In2TeS4 in I4/m was studied in DFT (r2SCAN), where its energy of formation equals -0.52 eV per atom.
Within PET-OMat-S (machine-learned potential), In6Ir4Sr in I-42m, #121 is found to have an energy of formation of -0.23 eV per atom.
ordered Ta0.5Nb0.5P in C2, #5 was studied in PET-MAD-S 1.6+D3(BJ) (machine-learned potential), where its energy of formation equals -1.11 eV per atom.
Co4Ni in C2/m, #12 was studied in MACE-MPA-0 (machine-learned potential), where its energy of formation equals 0.01 eV per atom.